Calculated properties

diamond cubic Si (Fd-3m), interstitial Si, charge +1, spin 1/2, about C3v symmetry, nucleus: Si with 4 Si at 2.35 to 2.39 Å, 5.19 Å from the atom with the most spin; DD-PBE0 on HSE06 geometries (remark: this charge is never the stable one); integrated spin magnetization in the atom's Voronoi volume: 0.015 electrons